DFT results

PBEsol on r²SCAN geometries gives Zr on Os's site in OsAl (space group Pm-3m) (remark: not checked against measurements) a Zr impurity formation energy, referenced to bulk Zr and bulk Os of 0.17 eV. r²SCAN on r²SCAN+rVV10 geometries predicts that one N2 molecule in amorphous ZrSiO4 (at one cell's lowest site, centred 2.71 Å from the nearest atom of the undisturbed glass, closest contact N to Zr 2.51 Å) (remark: not checked against measurements; a learned potential made the glass; bonds of the glass change) has a solution energy E_sol (gas-phase reference, negative = bound) of 0.09 eV. RPBE on rescaled r²SCAN geometries gives Cl trapped at a vacancy of W in W2C (space group P-31m) (Cl next to 3 W and 5 C, host C displaced off the lattice sites, including the vacancy's formation, Cl taken from HCl with release of H2, removed W referred to the pure element) (remark: not checked against measurements) a solution energy E_sol excluding zero-point energy of 4.31 eV and a solution energy E_sol with r²SCAN ZPE of 4.33 eV. DD-PBE0 on r²SCAN geometries predicts that a single interstitial Sc atom in a-Si2N2O (net charge +1, Fermi energy at midgap, cell average over ground-state sites) (remark: not checked against measurements; a learned potential made the glass; the guest binds to a flaw of the glass in some cells; the glass settled further in some cells) has an E_sol (ref. free Sc atom) of -5.67 eV. DD-PBE0 on r²SCAN geometries predicts that a single interstitial W atom in a-Si2N2O (net charge +1, Fermi energy at midgap, cell average over ground-state sites) (remark: not checked against measurements; a learned potential made the glass; the guest binds to a flaw of the glass in some cells) has an E_sol (ref. free W atom) of -3.88 eV. r²SCAN gives a W_{Si} center in dinickel silicide (space group Pnma) (remark: not checked against measurements) a W impurity formation energy, referenced to bulk W and bulk Si of 2.93 eV. RPBE on r²SCAN geometries gives a Rh_{N} center in niobium subnitride (space group P-31m) (most stable of the symmetry-inequivalent sites, chemical-potential limits from the pure elements or the onset of spontaneous vacancies, other compounds neglected) (remark: not checked against measurements) a solution energy of Rh under Nb-rich conditions, relative to bulk Rh of 3.29 eV and a solution energy of Rh under N-rich conditions, relative to bulk Rh of 5.73 eV. r²SCAN+rVV10 on r²SCAN geometries predicts that a single interstitial Co atom in a-Sc2O3 (net charge +2, Fermi energy at midgap, cell average over ground-state sites) (remark: not checked against measurements; a learned potential made the glass) has an incorporation energy with respect to bulk Co of 0.73 eV and an E_sol (ref. free Co atom) of -4.16 eV. PBEsol on r²SCAN geometries gives a single interstitial Ni atom in a-InGaZnO4 (net charge +3, Fermi energy at midgap, cell average over ground-state sites) (remark: not checked against measurements; a learned potential made the glass) an incorporation energy with respect to bulk Ni of -0.91 eV and an E_sol (ref. free Ni atom) of -6.37 eV. rev-vdW-DF2 on r²SCAN+rVV10 geometries predicts that one Kr atom in LaAlO3 glass (most stable site in a single supercell, center 2.11 Å from the nearest unperturbed host atom, shortest guest–host distance d(Kr–O) = 2.89 Å) (remark: not checked against measurements; a learned potential made the glass; bonds of the glass change; counted from a lower form of the glass) has a solution energy E_sol (gas-phase reference, negative = bound) of 0.97 eV. r²SCAN gives sp²-bonded a-BN with one extra Sc atom (net charge +2, Fermi energy at midgap, cell average over ground-state sites) (remark: not checked against measurements; the glass is a bond-switching model; charge or spin leaves the guest in some cells; the guest binds to a flaw of the glass in some cells; the glass settled further in some cells) an incorporation energy with respect to bulk Sc of -1.90 eV and an E_sol (ref. free Sc atom) of -5.91 eV. r²SCAN predicts that a single interstitial Ni atom in a-Si2N2O (net charge -1, Fermi energy at midgap, cell average over ground-state sites) (remark: not checked against measurements; a learned potential made the glass; the guest binds to a flaw of the glass in some cells) has an incorporation energy with respect to bulk Ni of 2.08 eV and an E_sol (ref. free Ni atom) of -2.51 eV. PBEsol on rescaled r²SCAN geometries predicts that interstitial C in Au (space group Fm-3m) (most stable site, C next to 4 Au, C taken from CH4 with release of H2) (remark: the same calculation in r2SCAN missed its lab check on heats of solution) has a solution energy E_sol excluding zero-point energy of 5.41 eV and a solution energy E_sol with r²SCAN ZPE of 4.86 eV. DD-PBE0 on r²SCAN geometries predicts that a single interstitial Ir atom in a-GeS2 (net charge 0, mean of per-cell minimum-energy sites) (remark: not checked against measurements; a learned potential made the glass; the guest binds to a flaw of the glass in some cells) has an E_sol (ref. free Ir atom) of -6.64 eV. r²SCAN gives a Be_{C} center in Ta2AlC (space group P63/mmc) (remark: not checked against measurements) a solution energy of Be relative to bulk Be and diamond of 2.46 eV. optB86b-vdW on r²SCAN geometries predicts that a Pt_{Si} center in zirconium disilicide (space group Cmcm) (lowest-energy inequivalent site) (remark: not checked against measurements) has a Pt impurity formation energy, referenced to bulk Pt and bulk Si of -0.91 eV.